Q: What does binary-encounter-Bethe (BEB) theory on G0W0 levels//ωB97X-D3(BJ) give for gaseous Cl2 (name: chlorine) (remark: this method missed its lab check)?
A: The total electron-impact ionization cross section at the peak is 6.73 Å².